Compound, Space group, System, Theory, Defect formation energy [eV]
monoclinic LaAg4Zn8, C2/m, "neutral C interstitial, 26-atom cell, chemical potentials of the pure elements", PET-MAD-S 1.6 (machine-learned potential), 1.6